DFT results

Within LDA, CaLa2TiO6 [P2_1/c, #14] (+0.75% [010] uniaxial strain) is found to have a total energy per atom referenced to zero strain of 0.345 meV atom⁻¹ and a longitudinal stress in uniaxial tension (+) or compression (−) of 1.128 GPa.
BaSrTi2O6 [Pm] (+1.2% biaxial strain in the (001) plane) was studied in rigid-ion Morse (force field) (remark: doubtful), where its total energy per atom referenced to zero strain equals 2.519 meV atom⁻¹ and its mean in-plane stress σ∥ (positive = tensile) equals 2.637 GPa.
Within rigid-ion Morse (force field), MgZn6O7 [Cm, #8] (+0.5% (001) biaxial strain) is found to have a total energy per atom referenced to zero strain of 0.219 meV atom⁻¹ and a mean in-plane stress σ∥ (positive = tensile) of 0.589 GPa.
Within CHGNet 0.3.0 (machine-learned potential), a freestanding sheet of TaVNb2S8 (under an in-plane biaxial strain of -2.4%) is found to have a total energy per atom referenced to zero strain of 6.966 meV atom⁻¹ and an avg. in-plane σ2D (tension > 0) of -1.607 N/m.
Pb6S3SeTe2 [P2/m] (+3% biaxial strain in the (001) plane) was studied in PBE, where its total energy per atom referenced to zero strain equals 10.82 meV atom⁻¹ and its mean in-plane stress σ∥ (positive = tensile) equals 1.835 GPa.
FeAl2F9 [P-3m1, #164] ((0001) plane strained biaxially by +2%, remaining dimensions unchanged) was studied in PET-OMat-S (machine-learned potential), where its total energy per atom referenced to zero strain equals 7.750 meV atom⁻¹ and its mean in-plane stress σ∥ (positive = tensile) equals 4.583 GPa.
Within LDA, boron nitride (BN) [P-6m2, #187] ((0001) plane strained biaxially by +3%, remaining dimensions unchanged) is found to have a total energy per atom referenced to zero strain of 50.68 meV atom⁻¹ and a mean in-plane stress σ∥ (positive = tensile) of 29.03 GPa.
HfNbO4 [R-3m, #166] (under uniaxial strain of +3.6% in the [0001] direction, other dimensions fixed) was studied in CHGNet 0.3.0 (machine-learned potential), where its total energy per atom referenced to zero strain equals 11.39 meV atom⁻¹ and its longitudinal stress in uniaxial tension (+) or compression (−) equals 9.430 GPa.
Within SevenNet-l3i5 (machine-learned potential), Pt2GeSi [Pmn2_1, #31] (-1% (010) biaxial strain) is found to have a total energy per atom referenced to zero strain of 1.022 meV atom⁻¹ and a mean in-plane stress σ∥ (positive = tensile) of -1.018 GPa.
CoCu2Al [Immm, #71] ((001) plane strained biaxially by +1.5%, remaining dimensions unchanged) was studied in EAM (force field), where its total energy per atom referenced to zero strain equals 4.475 meV atom⁻¹ and its mean in-plane stress σ∥ (positive = tensile) equals 3.641 GPa.
MgZnO2 [P-4m2, #115] (+1.2% (100) biaxial strain) was studied in PBE, where its total energy per atom referenced to zero strain equals 2.255 meV atom⁻¹ and its mean in-plane stress σ∥ (positive = tensile) equals 2.567 GPa.
Al4P3As [Pm, #6] (-0.75% (100) biaxial strain) was studied in PET-OMAD-S+D3(BJ) (machine-learned potential), where its total energy per atom referenced to zero strain equals 1.118 meV atom⁻¹ and its mean in-plane stress σ∥ (positive = tensile) equals -1.168 GPa.